compound & space group & case & method & remark & work function [eV] & measured \\
\hline
orthorhombic Y$_{6}$Rh$_{5}$Pd & Cmmm & (0 1 0) facet, 7.2 Å thick layer & vdW-DF3-opt2 & - & 3.82 & - \\
Fe$_{2}$Pd$_{6}$Ag & - & (001) thin film, approximately 8 Å thick, indexed in the unit cell of the ordered structure & r2SCAN meta-GGA & - & 4.26 & - \\
CoNi2Zn & R-3m & (10-10) surface, 3.6 Å film & DFT (PBEsol) & - & 4.85 & - \\
BaSr4Ca8 & C2/m & (110) surface, 10.3 Å film & HSE12 & - & 2.65 & - \\
Pd5CuIn4 & P4/mmm & (110) surface, 4.5 Å film & r2SCAN meta-GGA & - & 4.50 & - \\
monoclinic Au$_{6}$In$_{2}$Sn & C2/m & (0 1 0) facet, 8.0 Å thick layer & HISS & - & 4.69 & - \\
tetragonal MgZr$_{3}$Co$_{2}$ & P4/mmm & (1 1 0) facet, 6.5 Å thick layer & HSE06 hybrid DFT & doubtful & 3.59 & - \\
tetragonal CaPdGa$_{2}$Ge & I4mm & (1 0 0) facet, 8.2 Å thick layer & r2SCAN meta-GGA & - & 3.92 & - \\
orthorhombic UBC & Cmcm & (1 0 0) facet, 5.4 Å thick layer & SG4 & - & 3.43 & - \\
TaRu6Ga5 & Cmmm & (010) surface, 19.2 Å film & DFT (PBEsol) & - & 4.75 & - \\
hexagonal LaNi$_{2}$Ga & P6$_{3}$/mmc & (10$\bar{1}$0) facet, 10.8 Å thick layer & HSE06 hybrid DFT & - & 3.40 & - \\
tetragonal Ta$_{3}$Al$_{2}$ & P4/mbm & (1 0 0) facet, 17.3 Å thick layer & HISS+SOC & - & 4.27 & - \\
rhombohedral La$_{8}$Ir$_{3}$ & R$\bar{3}$ & (0001) facet, 12.2 Å thick layer & BLYP & - & 1.25 & - \\
tetragonal VMn$_{2}$Zn & P4/mmm & (1 1 0) facet, 6.2 Å thick layer & DFT (PBEsol) & doubtful & 4.93 & - \\
monoclinic Hf$_{3}$Ti$_{2}$TaN$_{6}$ & C2/m & (0 1 0) facet, 14.0 Å thick layer & HISS & - & 2.98 & - \\
tetragonal Y$_{6}$In$_{3}$O$_{2}$ & I4/mmm & (1 0 1) facet, 13.7 Å thick layer & MS1 & - & 2.60 & - \\
Ra$_{2}$AuO$_{3}$ & - & (001) thin film, thickness ≈ 13 Å, indices referred to the ordered cell, Ca substituted for the outermost Ra & DFT (PBEsol) & - & 2.97 & - \\
orthorhombic K$_{2}$CuNbSe$_{4}$ & Fddd & (1 0 0) facet, 7.1 Å thick layer & r2SCAN meta-GGA & doubtful: a missing or small moment may come from starting with too little spin, or none & 3.84 & - \\
Rh3BSn & P4/mbm & (100) surface, 11.4 Å film & DFT (PBEsol) & - & 4.37 & - \\
tetragonal ScZr$_{4}$Ru$_{5}$ & P4/mmm & (1 1 0) facet, 6.8 Å thick layer & HSE06 hybrid DFT & - & 4.30 & - \\
tetragonal IrCo$_{2}$Al & P4/mmm & (1 1 0) facet, 7.4 Å thick layer & r2SCAN meta-GGA & - & 4.63 & - \\
Np2Ni2In & P4/mbm & (100) surface, 10.5 Å film & r2SCAN meta-GGA & not the ground state & 3.06 & - \\
monoclinic In$_{3}$Se$_{2}$S$_{2}$ & C2/m & (1 1 0) facet, 3.7 Å thick layer & r2SCAN meta-GGA & - & 5.34 & - \\
MgSc5Zn4 & P4/mmm & (110) surface, 9.3 Å film & HSE06 hybrid DFT & - & 3.76 & - \\
L21 UNi$_{2}$In & - & (1 1 0) facet, 9.0 Å thick layer & DFT-LDA & - & 3.45 & - \\
tetragonal Nb$_{4}$Mo$_{3}$Cr & P4/mmm & (1 1 0) facet, 11.2 Å thick layer & DFT (PBEsol) & - & 4.57 & - \\
cubic V & Im$\bar{3}$m & (0 0 1) facet, 10.4 Å thick layer & DFT-LDA & - & 4.04 & V (bcc, Im-3m): work function 4.3 eV (photoelectric emission) \\
cubic WRu$_{12}$ & Im$\bar{3}$ & (0 0 1) facet, 7.1 Å thick layer & DFT (PBEsol) & - & 4.89 & - \\
tetragonal Y$_{2}$CoAl$_{4}$Ge$_{2}$ & I4/mmm & (0 0 1) facet, 9.7 Å thick layer & HSE06 hybrid DFT & - & 2.54 & - \\
monoclinic Ir$_{3}$Se$_{2}$Te$_{4}$ & C2/m & (1 1 0) facet, 7.7 Å thick layer & r2SCAN meta-GGA & - & 5.17 & - \\
orthorhombic VIr$_{2}$Al$_{8}$ & Immm & (0 0 1) facet, 5.5 Å thick layer & TM & - & 4.53 & - \\
hexagonal Zr$_{3}$CoNi$_{2}$Al$_{3}$ & P$\bar{6}$2m & (10$\bar{1}$0) facet, 11.7 Å thick layer & MS-B86bl & - & 3.57 & - \\